{"formula": "gas-phase dissociative ionization e⁻ + Ru(CO)4(NMe3) → Ru(CO)4⁺ + NMe3 + 2 e⁻", "xc": "r2SCAN-D4//ωB97X-D3(BJ)", "remark": "not checked against measurements", "thermochemical threshold energy at 0 K [eV]": 8.82}
{"formula": "aluminum replacing one host atom in the outermost plane of the palladium (100) surface", "xc": "RPBE on rescaled rev-vdW-DF2 geometries", "remark": "the same calculation in rev-vdW-DF2 missed its lab check on pure metals", "substitution energy (Al taken from solid Al, Pd returned to solid Pd) [eV]": -2.31, "segregation energy (from the like site 3.9 Å deep, negative if this site is favored) [eV]": 0.45}